Simulation summary

NiAs-type TiS (+1.5% axial strain in the [11-20] direction) was studied in SevenNet-0 (machine-learned potential), where its ΔE vs. the undeformed cell equals 1.263 meV/atom and its longitudinal stress in uniaxial tension (+) or compression (−) equals 1.786 GPa. Within r²SCAN, ordered Sn0.125Si0.875 [P3m1, No. 156] (under biaxial strain of +1% in the (0001) plane) is found to have a ΔE vs. the undeformed cell of 2.671 meV/atom and an avg. in-plane stress (+ = tension) of 1.985 GPa. Within PBE+D3(BJ), hcp Ag [P63/mmc] (+1.5% biaxial strain in the (0001) plane) (remark: doubtful) is found to have a ΔE vs. the undeformed cell of 3.977 meV/atom. half-Heusler ZrCoBi (-1.5% axial strain in the [110] direction) was studied in r²SCAN, where its ΔE vs. the undeformed cell equals 2.312 meV/atom and its longitudinal stress in uniaxial tension (+) or compression (−) equals -2.467 GPa. RbNaH2O2 [Pm] (+1% biaxial strain in the (001) plane) was studied in PBE, where its ΔE vs. the undeformed cell equals 0.408 meV/atom and its avg. in-plane stress (+ = tension) equals 0.373 GPa. Within rigid-ion Morse (force field), cubic perovskite BaTiO3 (under biaxial strain of +0.75% in the (001) plane) is found to have a ΔE vs. the undeformed cell of 0.913 meV/atom and an avg. in-plane stress (+ = tension) of 1.506 GPa. ordered Sn1.5Ge1.5As4 [R3, No. 146] (ε = -3% along [0001], all other strain components zero) was studied in PBE, where its ΔE vs. the undeformed cell equals 5.851 meV/atom and its longitudinal stress in uniaxial tension (+) or compression (−) equals -2.393 GPa. Within SevenNet-0 (machine-learned potential), HfNbTi2O8 [Cmm2, No. 35] (sheared by +3% between the [100] and [001] axes) is found to have a ΔE vs. the undeformed cell of 2.829 meV/atom and a shear stress of 2.602 GPa. Within non-SCC DFTB (tight binding), SiO2 [P6222, No. 180] (+0.75% axial strain in the [1-100] direction) is found to have a ΔE vs. the undeformed cell of 0.283 meV/atom and a longitudinal stress in uniaxial tension (+) or compression (−) of 0.942 GPa. Within PET-OMat-S (machine-learned potential), Cr2WMoN4 [P3m1, No. 156] (under biaxial strain of -3.6% in the (0001) plane) is found to have a ΔE vs. the undeformed cell of 51.15 meV/atom and an avg. in-plane stress (+ = tension) of -26.35 GPa. W3GeSi5 [Fmm2, No. 42] (under biaxial strain of +4.5% in the (001) plane) was studied in PET-MAD-S 1.6 (machine-learned potential), where its ΔE vs. the undeformed cell equals 66.96 meV/atom and its avg. in-plane stress (+ = tension) equals 16.30 GPa. Within PET-OMAD-S (machine-learned potential), ZrCuPb [P63/mmc, No. 194] (+2.4% biaxial strain parallel to (0001), zero out-of-plane strain) is found to have a ΔE vs. the undeformed cell of 17.11 meV/atom and an avg. in-plane stress (+ = tension) of 5.576 GPa. ordered W0.5Mo0.5N [Imm2, No. 44] (ε = +1% along [100], all other strain components zero) was studied in PBEsol, where its ΔE vs. the undeformed cell equals 1.853 meV/atom and its longitudinal stress in uniaxial tension (+) or compression (−) equals 6.293 GPa. Within MACE-MPA-0 (machine-learned potential), Sc3GaAl2N6 [Cm, No. 8] (sheared by +3.38% between the [100] and [001] axes) is found to have a ΔE vs. the undeformed cell of 3.548 meV/atom and a shear stress of 2.663 GPa. Within PBE, ordered Hf0.75Zr0.25O2 [Amm2, No. 38] (sheared by +5.4% between the [010] and [100] axes) is found to have a ΔE vs. the undeformed cell of 17.20 meV/atom and a shear stress of 8.936 GPa. An ultrathin sheet of GeSe (biaxially strained in plane by -1.5%) was studied in PET-OMat-S (machine-learned potential) (remark: doubtful: it relaxed to a cell whose proportions differ from the given one's by over 8%), where its ΔE vs. the undeformed cell equals 3.135 meV/atom and its mean in-plane stress (σxx + σyy)/2 (negative in compression) equals -0.825 N/m. An ultrathin sheet of WS2 (uniaxial Δa/a0 = +6%, with a the shortest lattice vector) was studied in MACE-MPA-0 (machine-learned potential), where its ΔE vs. the undeformed cell equals 25.72 meV/atom and its uniaxial stress (tension positive) equals 4.268 N/m. Within Stillinger-Weber (force field), wurtzite GaN [P63mc, No. 186] (ε = +2% along [1-100], all other strain components zero) is found to have a ΔE vs. the undeformed cell of 5.021 meV/atom and a longitudinal stress in uniaxial tension (+) or compression (−) of 6.997 GPa. GeSi2N4 [P21/m] (+1.6% biaxial strain in the (001) plane, other dimensions held) was studied in PET-OMAD-S+D3(BJ) (machine-learned potential), where its ΔE vs. the undeformed cell equals 8.759 meV/atom and its avg. in-plane stress (+ = tension) equals 7.759 GPa. Within PET-OMat-S (machine-learned potential), L12 Fe3Ga [Pm-3m, No. 221] (+1.5% axial strain in the [001] direction) is found to have a ΔE vs. the undeformed cell of 0.593 meV/atom and a longitudinal stress in uniaxial tension (+) or compression (−) of 1.036 GPa. Fe5Co4Ni [P4/mmm, No. 123] (under biaxial strain of -0.5% in the (001) plane) was studied in EAM (force field), where its ΔE vs. the undeformed cell equals 0.200 meV/atom and its avg. in-plane stress (+ = tension) equals -0.554 GPa. Within SevenNet-l3i5 (machine-learned potential), IrNi5Cu2Al8 [Cmmm, No. 65] (under biaxial strain of +2% in the (001) plane) is found to have a ΔE vs. the undeformed cell of 6.707 meV/atom and an avg. in-plane stress (+ = tension) of 4.103 GPa. An ultrathin sheet of ordered TlCl0.5I0.5 (biaxially strained in plane by +1.5%) was studied in rSCAN, where its ΔE vs. the undeformed cell equals 1.871 meV/atom and its mean in-plane stress (σxx + σyy)/2 (negative in compression) equals 0.376 N/m. InBi [Immm] (-0.5% uniaxial strain along [100]) was studied in MACE-MPA-0 (machine-learned potential), where its ΔE vs. the undeformed cell equals 0.115 meV/atom and its longitudinal stress in uniaxial tension (+) or compression (−) equals -0.244 GPa. geikielite (MgTiO3) (-3% axial strain in the [11-20] direction) was studied in PET-OMat-S (machine-learned potential), where its ΔE vs. the undeformed cell equals 6.996 meV/atom and its longitudinal stress in uniaxial tension (+) or compression (−) equals -6.870 GPa. Ni4SiGe3 [P21/m] (+1.6% biaxial strain in the (010) plane, other dimensions held) was studied in PET-OMat-S (machine-learned potential), where its ΔE vs. the undeformed cell equals 6.007 meV/atom and its avg. in-plane stress (+ = tension) equals 4.359 GPa. Within MACE-MPA-0 (machine-learned potential), Fe2PtNi [Cmmm, No. 65] (under biaxial strain of -1% in the (010) plane) is found to have a ΔE vs. the undeformed cell of 1.786 meV/atom and an avg. in-plane stress (+ = tension) of -2.266 GPa. Y3TaO7 [C2221, No. 20] (+3% biaxial strain parallel to (001), zero out-of-plane strain) was studied in PBEsol (remark: doubtful), where its ΔE vs. the undeformed cell equals 21.00 meV/atom. Pb2CGe [P-4m2] (+1.5% shear strain between [001] and [100]) was studied in PET-OMat-S (machine-learned potential), where its ΔE vs. the undeformed cell equals 0.493 meV/atom and its shear stress equals 0.354 GPa. Mg2CdZn3O6 [Pmmm] (+0.8% biaxial strain in the (001) plane) was studied in r²SCAN, where its ΔE vs. the undeformed cell equals 1.321 meV/atom and its avg. in-plane stress (+ = tension) equals 2.640 GPa. Within PBE, LaScAl2O6 [Imm2, No. 44] (+0.5% axial strain in the [001] direction) is found to have a ΔE vs. the undeformed cell of 0.220 meV/atom and a longitudinal stress in uniaxial tension (+) or compression (−) of 1.547 GPa. PbCdSnTe3 [Cm, No. 8] (+1.5% axial strain in the [100] direction) was studied in PET-OMat-S (machine-learned potential), where its ΔE vs. the undeformed cell equals 0.361 meV/atom and its longitudinal stress in uniaxial tension (+) or compression (−) equals 0.242 GPa.